When Rb2GaPu3O12 (space group C2/m) is calculated with r2SCAN, the nearest neighbours (Pu–O) is 1.88 Å, the nearest neighbours (Ga–O) is 1.92 Å and the nearest neighbours (Rb–O) is 3.24 Å.